First-principles data

Q: What does PBE0-D3(BJ) on r2SCAN+rVV10 geometries give for one H2 molecule in reduced-density amorphous SiO2 (at one cell's bottleneck, in a ring of 9 Si and 9 O atoms, centred 2.68 Å from the nearest atom of the undisturbed glass, closest contact H to O 2.52 Å) (remark: not checked against measurements; the glass is a bond-switching model; one of the path's saddles is unconfirmed, so the barrier may be too low)?
A: The permeation barrier (highest point on the lowest-barrier path through the glass, relative to the free gas) is -0.06 eV and the percolation barrier for diffusion through the glass, measured from the deepest site is 0.10 eV.